Simulation summary

gaseous CoBr⁺, quartet, cation of: cobalt monobromide by ωB97X-D3(BJ) → Hirshfeld charge on Co 0.91 e, Hirshfeld charge on Br 0.09 e, Hirshfeld N$_{α}$ − N$_{β}$ for the Co atom 2.65, Hirshfeld N$_{α}$ − N$_{β}$ for the Br atom 0.35
gaseous Co(SiH3)(CO)⁺, doublet, cation of: carbonyl(silyl)cobalt by ωB97X-D3(BJ) → Hirshfeld charge on Co 0.35 e, Hirshfeld partial charge on the silyl ligand 0.45 e, net Hirshfeld charge on coordinated CO 0.20 e, Hirshfeld N$_{α}$ − N$_{β}$ for the Co atom 1.42, Hirshfeld spin on the silyl ligand -0.37, Hirshfeld spin population on the carbonyl ligand -0.05
gaseous CoF(CO)2⁺, quartet, cation of: dicarbonylfluorocobalt by ωB97X-D3(BJ) → Hirshfeld charge on Co 0.64 e, Hirshfeld charge on F -0.24 e, sum of the C and O Hirshfeld charges in each carbonyl ligand 0.30 e, Hirshfeld N$_{α}$ − N$_{β}$ for the Co atom 2.66, Hirshfeld N$_{α}$ − N$_{β}$ for the F atom 0.24, Hirshfeld-integrated spin density on each CO fragment 0.05
gaseous CoCl3⁻, quartet, anion of: cobalt trichloride by ωB97X-D3(BJ) → Hirshfeld charge on Co 0.25 e, Hirshfeld net atomic charge on each chlorine -0.42 e, Hirshfeld N$_{α}$ − N$_{β}$ for the Co atom 2.69, Hirshfeld spin population ρ$_{spin}$ of each Cl 0.10
gaseous CoH(CO)4⁺, doublet, cation of: tetracarbonylhydridocobalt by ωB97X-D3(BJ) → Hirshfeld charge on Co 0.14 e, Hirshfeld charge on H 0.02 e, least positive net Hirshfeld charge on one coordinated CO 0.20 e, most positive Hirshfeld charge on a single CO ligand 0.21 e, Hirshfeld N$_{α}$ − N$_{β}$ for the Co atom 0.97, Hirshfeld N$_{α}$ − N$_{β}$ for the H atom -0.04
gaseous Co(CO)(NO), name: carbonyl(nitrosyl)cobalt by ωB97X-D3(BJ) → Hirshfeld charge on Co 0.22 e, net Hirshfeld charge on coordinated CO -0.01 e, Hirshfeld charge on the nitrosyl ligand -0.21 e
gaseous CoOI2⁻, quintet, anion of: diiodooxocobalt by ωB97X-D3(BJ) → Hirshfeld charge on Co 0.20 e, Hirshfeld charge on O -0.40 e, Hirshfeld net atomic charge on each iodine -0.40 e, Hirshfeld N$_{α}$ − N$_{β}$ for the Co atom 2.75, Hirshfeld N$_{α}$ − N$_{β}$ for the O atom 0.96, Hirshfeld spin population ρ$_{spin}$ of each I 0.14
gaseous CoCl2(NMe3), name: dichloro(trimethylamine)cobalt by ωB97X-D3(BJ) → Hirshfeld charge on Co 0.34 e, least positive Hirshfeld partial charge among the chlorine atoms -0.32 e, Hirshfeld charge of the most positive chlorine atom -0.31 e, Hirshfeld charge on the trimethylamine ligand 0.29 e, Hirshfeld N$_{α}$ − N$_{β}$ for the Co atom 2.67, lowest integrated spin density on a single Cl atom (Hirshfeld partitioning) 0.11